With PBE0, we obtain for Li$_{2}$WO$_{4}$ in Fd$\bar{3}$m, no. 227 a total magnetic moment per atom of 0.0 Bohr magnetons per atom. With revTPSS, we obtain for Ti6N7 in Cm a total magnetic moment per atom of 0.0 Bohr magnetons per atom.